DFT-r2SCAN predicts that K4 Np3 O12 Pa1 in C2/m, no. 12 has a density of states effective mass for electrons of 5.8 mₑ, a Nc at 300 K of 3.5e+20 per cm³, a spacing of the two lowest conduction bands in the spin channel of the CBM of 0.07 eV, an energy separation to the opposite-spin conduction band minimum of 0.25 eV, a mh of 36 mₑ and a density-of-states mass md* for holes of 21 mₑ.
r2SCAN+rVV10 predicts that Br6 K1 Tl2 Y1 in R3, no. 146 has a formation energy relative to the convex hull of 46 meV per atom, a cohesive energy Ec of 3.51 eV/atom, a ρ of 4.64 g cm⁻³ and a spin-orbit-corrected formation energy per atom of -1.585 eV/atom.
DFT-r2SCAN predicts that Se1 Zr2 in P4/nmm, no. 129 has an unscreened Drude plasma energy of 3.30 eV, a minimum unscreened plasma energy over polarizations of 1.78 eV, a lowest volume plasmon energy Ep of 18.29 eV, an opaque-surface solar absorptance α_sol of 50 %, a luminous transmittance of a 10 nm thick film of 27 % and a hyperbolic spectral bandwidth Δ(ħω) of 0.13 eV.
DFT-r2SCAN gives La2Pt3Au4 in Fmmm a hyperbolic spectral bandwidth Δ(ħω) of 0.00 eV and a mean interband ε″ (800–2500 nm) of 38.
DFT-r2SCAN predicts that Al1 Ir1 Rh1 Y2 in Imm2, no. 44 has a number of 4d electrons per yttrium atom in filled states of 2.0, a centre of gravity of the occupied Y 4d states with respect to the Fermi energy of -2.62 eV, a number of 4d electrons per rhodium atom in filled states of 8.5, a centre of gravity of the occupied Rh 4d states with respect to the Fermi energy of -2.63 eV, a number of 5d electrons per iridium atom in filled states of 8.1 and a centre of gravity of the occupied Ir 5d states with respect to the Fermi energy of -2.82 eV.
DFT-r2SCAN predicts that HfTiSbP in P-3m1 has an absorption cross section per unit volume of a small sphere in water from 400 to 700 nm of 12 μm²/μm³ and an absorption cross section per unit volume of a small sphere in water from 700 to 1350 nm of 5.8 μm²/μm³.
DFT-r2SCAN gives Ag1 Au3 Zn5 in P63/mcm, no. 193 an interband imaginary permittivity ε″ at 0.5 eV of 186, an interband imaginary permittivity ε″ at 0.75 eV of 88, an interband imaginary permittivity ε″ at 1 eV of 58, an interband imaginary permittivity ε″ at 1.25 eV of 41, an interband imaginary permittivity ε″ at 1.5 eV of 33 and an interband imaginary permittivity ε″ at 2 eV of 16.
DFT-r2SCAN predicts that Co8 Ir1 S8 in Fm-3m, no. 225 has a bare plasma frequency ωpl of 2.01 eV, an rms Fermi velocity ⟨v_F²⟩^(1/2) of 2.82 ×10⁵ m/s and an interconnect figure of merit ρλ of 35.0 ×10⁻¹⁶ Ω m².